First-principles data

formula	symmetry	method	density [g/cm3]	energy relative to the most stable decomposition products [meV atom⁻¹]	E_coh [eV per atom]	electronic DOS g(E_F) [per eV per atom]
Y7ZnZr8N16	P-1, #2	r²SCAN	6.57	48	6.61	0.23